Computed values

r²SCAN+rVV10 with HSE06 band edges gives Rh at the Zn position in sphalerite zinc telluride a zero-phonon transition energy for hole capture by the q = -1 defect of 1.24 eV, a lattice relaxation energy for hole capture by the -1 charge state of 0.27 eV, a ⟨ħω⟩ (h⁺ capture, initial q = -1) of 14 meV, a lower-bound estimate of the Huang–Rhys parameter S for hole trapping in charge state -1 of 18.9, a classical energy barrier for hole capture by multiphonon emission at charge -1 of 0.88 eV and an emission linewidth at room temperature for hole capture by the -1 charge state of 0.28 eV.
HISS predicts that an O vacancy with added N near the interface of amorphous Al2O3 on ZnO(11-20) (0.5 Å into the ZnO from interface 1) (remark: one site in one model; a metastable level in HSE06; the defect moves or rebonds away from this site; includes a wider rearrangement of the stack; an unsure charge correction; its depth differs with its charge; the same calculation in HSE06 missed its lab check) has a defect transition level (+4/+3) above EV of ZnO of 0.61 eV.
ωB97M-V/C-PCM//B3LYP-D4 with no outer waters gives the aqueous equilibrium [Y(SO4)(H2O)7]⁺ + SO4²⁻ ⇌ [Y(SO4)2(H2O)7]⁻ (ligand, in any protonation state: sulfate) (remark: the same calculation in ωB97M-V/SMD missed its lab check) a log10 of the association constant at 25 °C of 14.9.
PBE0-D3(BJ)/SMD//B3LYP-D4 gives the acid hydrolysis of the Si–Br bond in Si(SiH3)3–Br (a cluster model of halogen-etched silicon) by H3O⁺ in aqueous solution (extra explicit waters: 4, etchant: 1 M, mechanism: associative) (remark: this method missed its lab check; probably too high, as the hydronium must stay beside the bond) a free energy of the pre-reaction complex with respect to the isolated reactants at 25 °C of 33.2 kJ/mol, a ΔG(INT) vs. separated reactants (adduct, 25 °C) of 41.3 kJ/mol and a ΔGPC relative to isolated reactants (T = 25 °C) of 42.8 kJ/mol.
r²SCAN+rVV10 predicts that an N atom (bonded to 2 C and Zr) of intact adsorbed Zr(NEtMe)4 on bare cubic TaN(100), distorted (coverage 0.65 per nm²) (remark: the thin slab distorts; the surface is metastable, as it has a lower form) has a r(N-C) of 1.45 Å, a r(N-Zr) of 2.11 Å and a height relative to the topmost heavy atom of the surface before adsorption of 4.2 Å.
binary-encounter-Bethe (BEB) theory on Hartree-Fock orbitals with an ωB97M-V threshold predicts that gaseous ZnH(vinyl) (name: hydrido(vinyl)zinc) (remark: this method missed its lab check) has a maximum total EI cross section of 8.06 Å².
transition-state theory with Eckart tunneling on r²SCAN-D4//ωB97X-D3(BJ) gives the gas-phase abstraction Ti(N(CH3)2)2Cl2 + CH3 → Ti(N(CH3)2)2Cl + CH3Cl (remark: not checked against measurements) a log10 of the bimolecular rate constant in cm³/(molecule·s) at 100 °C (high-pressure limit) of -25.9, a log10 of the bimolecular rate constant in cm³/(molecule·s) at 200 °C (high-pressure limit) of -22.3, a log10 of the bimolecular rate constant in cm³/(molecule·s) at 300 °C (high-pressure limit) of -20.1 and a log10 of the bimolecular rate constant in cm³/(molecule·s) at 400 °C (high-pressure limit) of -18.9.
r²SCAN+rVV10 predicts that the band of the O-H stretch of OH bonded to Si (one mode per cell) at the reacting site after the step O-H* + HfCl4 → O-HfCl3* + HCl on (0001)-oriented β-Si3N4 with 6.0 OH and 6.0 NH surface species per nm² (cell area 1.5 nm²) (remark: the product may have lower forms) has an average bond length for the stretching mode of 0.962 Å and a longitudinal interatomic force constant (Cartesian IFC) of the bond of 49.6 eV/Å².
r²SCAN+rVV10//rev-vdW-DF2 gives the chlorine abstraction by AlCl3* from ZrCpCl3*, yielding ZrCpCl2* + AlCl4*, on the Al termination of D0_23-ZrAl3(110) (remark: this method puts whole depositions too far uphill) a ΔrE for separately adsorbed species of -0.06 eV.
PBE0-D3(BJ)//ωB97X-D3(BJ) gives gaseous Te(NH2)(NEt2) (name: amido(diethylamido)tellurium) (remark: not checked against measurements; the ion is at best metastable) an AIE of 6.88 eV.
r²SCAN ΔSCF predicts that a Ga atom (with a share of the trapped electrons; neighbours O at 1.87, 1.89 and 2.09 Å; nearest metal Zn at 2.47 Å; 1.49 Å from the defect) at an O vacancy (charge 0; the missing O was bonded to 1 In, 2 Ga and 1 Zn; nearest metals Ga at 1.5 Å, Zn at 1.7 Å, Ga at 2.3 Å, In at 2.3 Å and Ga at 3.5 Å) in amorphous oxide with a metal composition of In:Ga:Zn = 1:4:1 (remark: not checked against measurements; a learned potential made the glass) has a Ga 2p core-level shift (CLS) from the mean Ga binding energy in the pristine film of -0.67 eV.
DD-PBE0 on HSE06 geometries gives Ta on Hf's site in HfO2 (Pca21) (charge 0, spin 1/2, about C1 symmetry, nucleus: Ta with 7 O at 2.02 to 2.25 Å, part of the defect and with the most spin) (remark: the electron may be partly the host's own) a local spin population from Voronoi analysis of 0.699 electrons.
DD-PBE0 on HSE06 geometries gives Co at the B position in boron nitride (No. 216) (charge 0, spin 1, about Cs symmetry, nucleus: N with 3 B at 1.51 to 1.55 Å and 1 Co at 1.78 Å, 1.78 Å from the atom with the most spin, mean of 2 alike) an a_iso(¹⁴N) of 2.92 MHz, a ¹⁴N anisotropic hyperfine constant b (A∥ = a + 2b) of 2.19 MHz, a CQ(¹⁴N) of -0.93 MHz and a local spin population from Voronoi analysis of 0.064 electrons.
PBEsol on r²SCAN geometries gives Hf at an Ni site in a-Ni50Zr50 (unweighted average over sites) (remark: the same calculation in r2SCAN missed its lab check; a learned potential made the glass; some hops differ from the host atom's; only 1 site gave a value; sites were chosen for an easy hop of the host's atom) a ΔQ relative to Ni self-diffusion (ΔEm − Eb, vacancy mechanism, Eb > 0 for attraction) of -0.51 eV.
optB88-vdW gives WSe2 (P63/mmc) (2H polytype, in tension along [10-10], other stresses relaxed) a σ_true (tension, ε = 15%) of 16.9 GPa, a σ_true (tension, ε = 17.5%) of 18.5 GPa, a σ_true (tension, ε = 20%) of 19.8 GPa, a σ_true (tension, ε = 22.5%) of 20.8 GPa, a σ_true (tension, ε = 25%) of 21.5 GPa and a σ_true (tension, ε = 27.5%) of 21.7 GPa.
HSE06 on r²SCAN geometries gives an In atom (bonded to 5 O; 2.74 Å from the defect) at interstitial H (charge +1; as a hydroxyl; nearest metals In at 2.5 Å, Ga at 2.6 Å, Zn at 2.6 Å, In at 2.6 Å and In at 2.7 Å) in amorphous oxide with a metal composition of In:Ga:Zn = 3:1:1 (remark: such values missed their lab check, which had only other elements; a learned potential made the glass) an indium-115 quadrupolar coupling C_Q of 138 MHz.
PBEsol on HSE06+D3(BJ) geometries predicts that an O dangling bond (backed by two Hf) (charge -1; 1.2 Å into the amorphous HfO2 from the interface; nearest its centre are O at 0.0 Å, Hf at 2.0 Å and Hf at 2.0 Å) in a stack of amorphous HfO2 on single-layer WS2 (remark: atoms' shifts narrowly missed their lab check; one small model of the interface) has a defect-induced initial-state O 1s core-level shift for one atom 0.0 Å from the defect center of -1.66 eV, an initial-state Hf 4f core-level shift (CLS) in binding energy due to the defect for a single atom at 2.0 Å from its centre (lower in value of 2 inequivalent sites there) of -0.64 eV, a defect-induced ΔEB(Hf 4f) (initial state, one atom 2.0 Å from the defect center, higher of 2 distinct values there) of -0.50 eV, a defect-induced initial-state O 1s core-level shift for one atom 2.6 Å from the defect center of -0.32 eV, an initial-state O 1s core-level shift (CLS) in binding energy due to the defect for a single atom at 2.7 Å from its centre (lower in value of 2 inequivalent sites there) of -0.31 eV and a defect-induced ΔEB(O 1s) (initial state, one atom 2.7 Å from the defect center, higher of 2 distinct values there) of -0.16 eV.
r²SCAN on HSE06 geometries predicts that Co on Zr's site in monoclinic ZrO2 (P21/c) (charge -1, spin 2, about C1 symmetry, nucleus: O with 3 Zr at 2.11 to 2.21 Å and 1 Co at 2.33 Å, 2.33 Å from the atom with the most spin) has a ¹⁷O quadrupole coupling constant of -1.36 MHz and a local spin population from Voronoi analysis of 0.047 electrons.
GGA-PBEsol gives the band of the O-H stretch of weakly hydrogen-bonded OH bonded to Si (the higher in wavenumber of 2 such; one mode per cell) at the reacting site after the step O-SiMe3* + MoO2Cl2 → O-MoO2Cl* + SiMe3Cl (earlier: SiMe3(NMe2) binds at O-H and loses NMe2 as HNMe2) on α-cristobalite SiO2(101) with 4.9 single silanols per nm² (1.6 nm² cell) (remark: not checked against measurements; the product may have lower forms; rough, from few k-points) an IR band intensity per simulation cell (sum over both field directions parallel to the surface) of 500 km/mol.
r²SCAN on r²SCAN+rVV10 geometries gives a C atom (bonded to 3 H and Pt; C-Pt 2.07 Å) of adsorbed Pt(MeCp)Me3 (with a ligand detached from its metal) on AlN(10-10) (clean surface) (adsorbed at an areal density of 1.08/nm²) (remark: partly dissociated, with a bond stretched by over 18%) a ground-state Bader charge of C of -0.17 e, a q_Bader(C) with the core hole (hole charge included) of -1.07 e and a change in adsorbate Bader electron population from the ground state to the core-hole state (overestimates electron transfer) of 0.21.
transition-state theory on rev-vdW-DF2 with r²SCAN+rVV10's prefactor gives H on 1L 1T-ZrS2 (one adsorbed atom) (remark: the same calculation in r2SCAN+rVV10 missed its lab check on barriers) a Γ_hop per path in the easiest direction at 25 °C of 100000 s⁻¹, a Γ_hop per path in the easiest direction at 100 °C of 3.9e+06 s⁻¹, a Γ_hop per path in the easiest direction at 250 °C of 2.6e+08 s⁻¹ and a Γ_hop per path in the easiest direction at 400 °C of 2.8e+09 s⁻¹.
LAK on r²SCAN geometries gives an O atom (bonded to 2 In and 2 Zn; 3.26 Å from the defect) at an O vacancy holding two H (charge 0; as two H on metals; the missing O was bonded to 2 In and 1 Zn; nearest metals Zn at 1.8 Å, In at 1.9 Å, In at 2.4 Å, In at 3.1 Å and Zn at 3.6 Å) in amorphous ternary oxide containing indium and zinc in a mole ratio of 1 to 2 (remark: such values missed their lab check; a learned potential made the glass) a nuclear quadrupole coupling constant C_Q of ¹⁷O of 1.23 MHz.
HSE predicts that Pb at the Zn position in zinc-blende ZnS (No. 216) (spin magnetic moments of 1 and 0 μB in charge states +1 and 0, respectively) (remark: such energies were too low in their lab check) has a vertical luminescence energy for conduction-band electron capture, initial defect charge +1 of 1.78 eV, a Franck-Condon photoionization energy for electron release from charge 0 of 2.65 eV, a vertical PL energy, valence band hole captured by the defect at q = 0 of 0.73 eV and a vertical optical ionization energy, hole to the valence band, initial charge state +1 of 1.60 eV.
PBE0-D3(BJ)//ωB97X-D3(BJ) gives the gas-phase dissociative ionization e⁻ + Pt(CO)2(NCMe) → Pt(CO)2 + MeCN⁺ + 2 e⁻ (NCMe: acetonitrile) (remark: not checked against measurements) a thermodynamic threshold energy at 0 K of 12.33 eV.
TASK on r²SCAN geometries predicts that InN (P63mc) with O on 6.25% of the N sites (2.0×10²¹ cm⁻³) (periodic array of neutral dopants, at the undoped r2SCAN lattice, no spin-orbit coupling) (remark: not checked against measurements) has a change in VBM energy due to doping, with the host atom cores as reference of -0.076 eV, a retained spectral weight at the valence band maximum (VBM) of 88 %, an O contribution to the valence band maximum of 0.5 %, a host-core-aligned shift of the conduction band minimum (CBM) with doping of -0.296 eV, a Bloch character retained by the conduction band edge of 97 % and an oxygen character of the conduction band edge of 2.7 %.
rev-vdW-DF2//r²SCAN+rVV10 predicts that SiH3(NMe2) adsorbed on bare diamond(100), with symmetric dimers (2×1) (coverage 0.99 per nm², intact) (remark: the same calculation in r2SCAN+rVV10 missed its lab check; at best metastable, as a reacted form is lower in r2SCAN+rVV10) has an E_slab+ads − E_slab − E_ads,free of -0.54 eV.
HISS predicts that an O vacancy complexed with NH near the a-SiO2/β-Ga2O3(-201) heterointerface (β-Ga2O3, d = 1.0 Å from interface 1) (remark: one site in one model; shallow levels aren't counted; the passivant doesn't stay bonded at the defect) has a favored defect charge state with the Fermi level at EV of β-Ga2O3 of 1 e and a ground-state charge q at the n-type limit (EF = CBM) of β-Ga2O3 of 0.00 e.
ωB97M-V/SMD//B3LYP-D4 with 12 explicit outer waters predicts that the [Cd(C6H5O7)(OH)(H2O)2]²⁻ anion in water (octahedral, singlet, ligand bound by 1 alcohol OH and 2 carboxyl O, protonated at coordinated alcohol O; ligand, in any protonation state: citrate) has a total IAO charge on the outer water molecules of -0.60 e.
r²SCAN molecular dynamics predicts that the recoil ejection of F from the surface of initially bare Mo(110), then modified (added F: 4.8 per nm²) (kick along the outward normal to the F atom, which has 3 F-Mo bonds to the surface and is outermost, 0.84 nm² cell at 0 K) (remark: this method missed its lab check on differences between elements' cohesive energies; the fragment may still share charge with the slab where its flight was stopped) has a threshold energy for recoil ejection of 5.45 eV and a threshold recoil energy / frozen-atom removal energy of 1.03.
HSE06 ΔSCF on r²SCAN geometries predicts that a Ga–N defect pair (Ga_Mg–N_O) in periclase (magnesium monoxide) (charge 0, atom: Mg with 1 N at 2.09 Å and 5 O at 2.10 to 2.14 Å, 2.1 Å from the defect) (remark: such values missed their lab check, which had only other elements; the frozen core may make Mg's shifts 10 to 20% too large) has a ΔBE(Mg 2p) vs. defect-free bulk of -0.44 eV.
HSE gives H interstitial near the interface between HfO2 and In-terminated InAs(001) (6.2 Å into the InAs from interface 1, the upper cation-terminated (001) face of InAs against HfO2, bonded to 1 As at charge +1, bonded to 1 In at charge -1) (remark: one site in one model; one charge is only metastable; this method missed its lab check) a defect transition level (+1/0) above EV of InAs of 1.18 eV, a (+1/0) charge transition level below the CBM of InAs of -0.93 eV, an E(+1/0) − EV, with EV of amorphous HfO2 of 3.71 eV and an Ec − E(+1/0), amorphous HfO2 of 1.84 eV.
r²SCAN predicts that heavily cadmium-doped AlP (F-43m, 1.5×10²¹ dopant atoms/cm³ on 6.25% of the aluminum sites) (neutral dopants arranged periodically, fixed undoped r2SCAN cell, without spin-orbit interaction) (remark: the same calculation in HSE06 missed its lab check) has an optical effective mass m*_opt (undoped host, rigid bands, same hole concentration) of 0.666 m_e and a rigid-band unscreened plasma energy of the pristine host at equal hole density of 1.77 eV.